First-principles data

Formula & Symmetry & Case & Method & Remark & Result \\
\hline
scheelite-type barium molybdate & - & Mo-site Mg (MgMo), substitution level 1/4 & PBEsol+SOC & doubtful: the result may owe much to the strain of another method's geometry & total spin moment m$_s$ of the cell 2 Bohr magnetons; largest local magnetic moment (spin contribution) 0.427 Bohr magnetons \\
ordered Si$_{0.5}$Ge$_{0.5}$ & P6$_3$mc, no. 186 & Si-site Mn (MnSi) (site 1 of 3), substitution level 1/18 & DFT-LDA & doubtful: the moment doesn't fit the electron count, so bands are partly filled on this k-mesh & total spin moment m$_s$ of the cell 3.438 Bohr magnetons; largest local magnetic moment (spin contribution) 3.200 Bohr magnetons \\
ZnTa2O6 & P42/mnm & Nb substituting for Zn, 1 in 4 & r²SCAN & - & total spin moment m$_s$ of the cell 2.924 Bohr magnetons; largest local magnetic moment (spin contribution) 1.125 Bohr magnetons \\
zircon scandium vanadate & - & vanadium-site Zn (Zn$_{V}$), substitution level 1/6 & GGA-PBEsol & - & total spin moment m$_s$ of the cell 3 Bohr magnetons; largest local magnetic moment (spin contribution) 0.487 Bohr magnetons \\
AgIn$_5$Te$_8$ & P$\bar{4}$2m, no. 111 & Te-site As (AsTe) (next to 3 In), substitution level 1/16 & GGA-PBEsol & doubtful & total spin moment m$_s$ of the cell 0.296 Bohr magnetons; largest local magnetic moment (spin contribution) 0.050 Bohr magnetons \\
bridgmanite (MgSiO3) & Pnma & Co substituting for Mg, 1 in 8 & GGA-PBEsol & - & total spin moment m$_s$ of the cell 3 Bohr magnetons; largest local magnetic moment (spin contribution) 2.468 Bohr magnetons \\
MgAl$_2$Se$_4$ & P$\bar{4}$2m, no. 111 & Se-site P (PSe), substitution level 1/16 & r²SCAN & - & total spin moment m$_s$ of the cell 1 Bohr magnetons; largest local magnetic moment (spin contribution) 0.461 Bohr magnetons \\
Ruddlesden–Popper Sr$_3$Ti$_2$O$_7$ & I4/mmm, no. 139 & Ti-site Ag (AgTi), Ag doping level: 25% & GGA-PBEsol & doubtful & total spin moment m$_s$ of the cell 0.188 Bohr magnetons; largest local magnetic moment (spin contribution) 0.064 Bohr magnetons \\
ordered In$_{0.375}$Ga$_{0.5}$Al$_{0.125}$Sb & Cm, no. 8 & neutral vacant Ga site (VGa) (site 4 of 4), 48 atoms per supercell & GGA-PBEsol & doubtful: the moment doesn't fit the electron count, so bands are partly filled on this k-mesh & total spin moment m$_s$ of the cell 0.553 Bohr magnetons; largest local magnetic moment (spin contribution) 0.061 Bohr magnetons \\
melilite-type Sr$_2$CoGe$_2$O$_7$ & - & Co-site Sb (SbCo), substitution level 1/4 & GGA-PBEsol & - & total spin moment m$_s$ of the cell 8.074 Bohr magnetons; largest local magnetic moment (spin contribution) 2.320 Bohr magnetons \\
ordered AlP$_{0.25}$As$_{0.75}$ & P$\bar{4}$m2, no. 115 & P-site Si (SiP), substitution level 1/4 & r2SCAN0 & doubtful & total spin moment m$_s$ of the cell 1 Bohr magnetons \\
tetragonal silicon disulfide & I$\bar{4}$2d, no. 122 & Si-site Mn (MnSi), substitution level 1/8 & SCAN & - & total spin moment m$_s$ of the cell 3 Bohr magnetons; largest local magnetic moment (spin contribution) 3.197 Bohr magnetons \\
LiScTi$_2$O$_6$ & R3, no. 146 & Ti-site Bi (BiTi) (6-fold site), substitution level 1/8 & TM & - & total spin moment m$_s$ of the cell 0.999 Bohr magnetons; largest local magnetic moment (spin contribution) 0.190 Bohr magnetons \\
ordered Mg$_{0.25}$Cd$_{0.75}$Te & Pmm2, no. 25 & Cd-site Mn (MnCd) (site 1 of 2), substitution level 1/12 & DFT-LDA & - & total spin moment m$_s$ of the cell 5 Bohr magnetons; largest local magnetic moment (spin contribution) 4.570 Bohr magnetons \\
Ga$_6$N$_2$P$_3$As & P3m1, no. 156 & neutral vacant N site (VN) (site 1 of 2), 36 atoms per supercell & DFT-LDA & doubtful & total spin moment m$_s$ of the cell 0.000 Bohr magnetons; largest local magnetic moment (spin contribution) 0.000 Bohr magnetons \\
ordered Ga$_{0.5}$Al$_{0.5}$BP$_2$ & Cm, no. 8 & neutral vacant B site (VB) (site 1 of 2), 32 atoms per supercell & BLYP & doubtful & total spin moment m$_s$ of the cell 0.492 Bohr magnetons; largest local magnetic moment (spin contribution) 0.295 Bohr magnetons \\
chalcostibite CuSbS2 & Pnma & W substituting for Cu, 1 in 8 & HSE & - & total spin moment m$_s$ of the cell 1 Bohr magnetons; largest local magnetic moment (spin contribution) 0.595 Bohr magnetons \\
Cu$_3$PS$_4$ (copper thiophosphate) & Pmn2$_1$, no. 31 & Cu-site Cr (CrCu) (site 1 of 2), Cr doping level: 8.33% & r²SCAN & - & total spin moment m$_s$ of the cell 5 Bohr magnetons; largest local magnetic moment (spin contribution) 3.807 Bohr magnetons \\
Sr2MnWO6 & P21/c, #14 & neutral Sr vacancy (V_{Sr}), 40-atom cell & r²SCAN & not the ground state & total spin moment m$_s$ of the cell 18 Bohr magnetons; largest local magnetic moment (spin contribution) 4.115 Bohr magnetons \\
AlNbO$_4$ (aluminum niobate) & F$\bar{4}$3m, no. 216 & neutral vacant Al site (VAl), 24 atoms per supercell & HLE16 & - & total spin moment m$_s$ of the cell 3.002 Bohr magnetons; largest local magnetic moment (spin contribution) 0.673 Bohr magnetons \\
MgAl$_4$O$_7$ & C2/c, no. 15 & Al-site Zn (ZnAl) (site 2 of 2), substitution level 1/16 & r²SCAN & - & total spin moment m$_s$ of the cell 1 Bohr magnetons; largest local magnetic moment (spin contribution) 0.287 Bohr magnetons \\
Hf2S3Se & P3m1 & Ta substituting for Hf (site 4 of 4), 1 in 12 & r2SCAN+D3(BJ) & doubtful: the moment doesn't fit the electron count, so bands are partly filled on this k-mesh & total spin moment m$_s$ of the cell 0.624 Bohr magnetons; largest local magnetic moment (spin contribution) 0.243 Bohr magnetons \\
Cs3RbCu2P2 & Pm & neutral Rb vacancy, 32-atom cell & AM05 & doubtful: the moment doesn't fit the electron count, so bands are partly filled on this k-mesh & total spin moment m$_s$ of the cell 0.717 Bohr magnetons; largest local magnetic moment (spin contribution) 0.089 Bohr magnetons \\
SrSn$_2$Te$_3$ & Pmc2$_1$, no. 26 & neutral Te-on-Sn antisite defect (TeSn) (6-fold site), 24 atoms per supercell & TASK & - & total spin moment m$_s$ of the cell 2 Bohr magnetons; largest local magnetic moment (spin contribution) 0.516 Bohr magnetons \\